First-principles data

We ran r²SCAN+rVV10 on LiN3Na2Sn3 (space group P31m) and found that its shear modulus μ is 33 GPa and its modulus of elasticity in tension is 84 GPa.
When Al2Li2Pt (space group R-3m) is calculated with GGA-PBEsol, the shear modulus μ is 57 GPa and the modulus of elasticity in tension is 141 GPa.
We ran r²SCAN on Cu13NiO8 (space group Cm) and found that its shear modulus μ is 8 GPa and its modulus of elasticity in tension is 24 GPa.
When Ba2Cd3O5 (space group Immm) is calculated with r²SCAN, the shear modulus μ is 40 GPa and the modulus of elasticity in tension is 105 GPa.
We ran r²SCAN+rVV10 on Au2CuTaTe4 (space group P-42m) and found that its shear modulus μ is 20 GPa and its modulus of elasticity in tension is 51 GPa.
When Co2FeNiPt2 (space group Cmmm) is calculated with r²SCAN, the shear modulus μ is 93 GPa and the modulus of elasticity in tension is 243 GPa.
When CaS10Sc8Si (space group P1) is calculated with r²SCAN, the shear modulus μ is 49 GPa and the modulus of elasticity in tension is 120 GPa.
When Si2Y2Zr (space group P4/mbm) is calculated with r²SCAN, the shear modulus μ is 67 GPa and the modulus of elasticity in tension is 161 GPa.
When Al3Ga5O14Si (space group R3) is calculated with r²SCAN, the shear modulus μ is 103 GPa and the modulus of elasticity in tension is 259 GPa.
When Al2InPd5 (space group Pbam) is calculated with r²SCAN+rVV10, the shear modulus μ is 51 GPa and the modulus of elasticity in tension is 138 GPa.
We ran r²SCAN on In4Mo3Pd25 (space group Pm-3m) and found that its shear modulus μ is 72 GPa and its modulus of elasticity in tension is 192 GPa.
We ran r²SCAN on Ta2WC3 (space group R-3m) and found that its shear modulus μ is 221 GPa and its modulus of elasticity in tension is 547 GPa.
When GeIrTi (space group F-43m) is calculated with r²SCAN, the shear modulus μ is 53 GPa and the modulus of elasticity in tension is 143 GPa.
When Al7Sc2Ta4 (space group R-3m) is calculated with r²SCAN, the shear modulus μ is 97 GPa and the modulus of elasticity in tension is 235 GPa.
We ran r²SCAN on Co2NZr4 (space group Fd-3m) and found that its shear modulus μ is 80 GPa and its modulus of elasticity in tension is 205 GPa.
When Au2CTa2 (space group P-3m1) is calculated with r²SCAN, the shear modulus μ is 58 GPa and the modulus of elasticity in tension is 158 GPa.
We ran r²SCAN+rVV10 on Cs2Cu3O2Br (space group P-3m1) and found that its shear modulus μ is 9 GPa and its modulus of elasticity in tension is 23 GPa.
In experiments on Gd3Ga5O12 (Ia-3d), the shear modulus is 88.25 GPa (garnet, single crystal, 298 K, Hill average of single-crystal constants, adiabatic, ultrasonic pulse) and the Young's modulus is 222 GPa (garnet). We ran r²SCAN on Gd3Ga5O12 garnet and found that its shear modulus μ is 87 GPa and its modulus of elasticity in tension is 223 GPa.
We ran r²SCAN on AgBCsPd14S2 (space group P3) and found that its shear modulus μ is 25 GPa and its modulus of elasticity in tension is 67 GPa.
When TlF3·H2O (space group Cm) is calculated with r²SCAN+rVV10, the shear modulus μ is 18 GPa and the modulus of elasticity in tension is 50 GPa.
We ran r²SCAN on AlFe7 (space group I4/mmm) and found that its shear modulus μ is 68 GPa and its modulus of elasticity in tension is 180 GPa.
When Ga4Ge2KNi (space group P4/mmm) is calculated with r²SCAN, the shear modulus μ is 21 GPa and the modulus of elasticity in tension is 56 GPa.
When CdZn3O4 (space group Pmn21) is calculated with r²SCAN+rVV10, the shear modulus μ is 31 GPa and the modulus of elasticity in tension is 87 GPa.
When Se16V11 (space group P-1) is calculated with GGA-PBEsol, the shear modulus μ is 56 GPa and the modulus of elasticity in tension is 136 GPa.
We ran r²SCAN on MoPd2 (space group P2/m) and found that its shear modulus μ is 84 GPa and its modulus of elasticity in tension is 224 GPa.
When MgO2Ti (space group P-6m2) is calculated with r²SCAN, the shear modulus μ is 124 GPa and the modulus of elasticity in tension is 310 GPa.
When F6GeTi (space group P213) is calculated with r²SCAN, the shear modulus μ is 7 GPa and the modulus of elasticity in tension is 16 GPa.
We ran r²SCAN on GaNSm (space group P4/nmm) and found that its shear modulus μ is 62 GPa and its modulus of elasticity in tension is 160 GPa.
When C26Sc6Ti20W (space group Imm2) is calculated with r²SCAN, the shear modulus μ is 168 GPa and the modulus of elasticity in tension is 407 GPa.
We ran r²SCAN on Ca2PtSi (space group Cmcm) and found that its shear modulus μ is 30 GPa and its modulus of elasticity in tension is 79 GPa.
We ran r²SCAN on NdMnGe (space group P4/nmm) and found that its shear modulus μ is 54 GPa and its modulus of elasticity in tension is 131 GPa.
When BiHf2 (space group P4/nmm) is calculated with r²SCAN, the shear modulus μ is 24 GPa and the modulus of elasticity in tension is 61 GPa.